Calculations on *CH3C(C)CCH2 + *O → *CH3C(C)CCH + *OH on Ru(0001) with harmonic transition-state theory on rev-vdW-DF2 (remark: this method missed its lab check on barriers) yield a log10 of the forward rate constant in s⁻¹ (200 °C, per site at unit coverages) of -1.1, a log10 of the forward rate constant in s⁻¹ (300 °C, per site at unit coverages) of 1.5, a log10 of the forward rate constant in s⁻¹ (400 °C, per site at unit coverages) of 3.2 and a log10 of the backward rate constant in s⁻¹ (300 °C, per site at unit coverages) of 4.2.
Calculations on scission of surface-bound MoO(C2H5)F3 into surface-bound MoOF3 and C2H5 on Mo(110) with harmonic transition-state theory on rev-vdW-DF2 (remark: this method missed its lab check on barriers) yield a log10 of the forward rate constant in s⁻¹ (200 °C) of 8.3, a log10 of the forward rate constant in s⁻¹ (300 °C) of 9.1, a log10 of the forward rate constant in s⁻¹ (400 °C) of 9.7 and a log10 of the backward rate constant in s⁻¹ (300 °C, per site at unit coverages) of 3.1.